Computed values

GAM gives a neutral V_Zn center (next to 2 Pd and 10 Zn) in PdZn8 in I4/mmm (supercell of 27 atoms) a mean density of states in a window of roughly ±0.4 eV centred on EF of 0.249 states/eV per atom.
rVV10 predicts that P substituting for Se (site 3 of 5) in NbW3Se5Te3 in P3m1 (1 in 15) has a mean density of states in a window of roughly ±0.4 eV centred on EF of 0.392 states/eV per atom.